DFT results

According to r2SCAN0, MgCd2S2Se (I-4m2) has a theoretical band gap of 3.34 eV.
According to r2SCAN+SOC, Cd4HgS5 (I-4m2, tetragonal) has a theoretical band gap of 1.10 eV.
At the hybrid DFT (HSE06) level, Hf2Zr3N4 (P-3m1, trigonal) shows a theoretical band gap of 0.00 eV.
At the mTASK level, ScIn3GaN5 (R3m, rhombohedral) shows a theoretical band gap of 1.23 eV.
According to TPSSh, Tl2MgGeS4 (I-42m, tetragonal) has a theoretical band gap of 1.40 eV.
According to GW (G0W0@PBEsol), NaLi3Br4 (Pm-3m) has a theoretical band gap of 6.96 eV.
At the hybrid DFT (HSE06) level, LaNiAl4Ge2 (R-3m) (+2% biaxial strain in the (0001) plane, other dimensions held) shows a theoretical band gap of 0.00 eV.
According to DFT (PBEsol), MgTi2Mo (P4/mmm, tetragonal) has a theoretical band gap of 0.00 eV.
At the GW (G0W0@r2SCAN) level, Ti2Pt2GeSi (R3m, rhombohedral) (under uniaxial strain of -2.25% in the [0001] direction) shows a theoretical band gap of 1.22 eV.
According to DFT (r2SCAN), Cs6B2SO5 (Pm) has a theoretical band gap of 1.63 eV.
According to DFT (r2SCAN), Zr4AlGa (I422, tetragonal) has a theoretical band gap of 0.00 eV.
At the hybrid DFT (HSE06) level, ZrWSn2Se6S2 (C2/m, monoclinic) shows a theoretical band gap of 0.00 eV.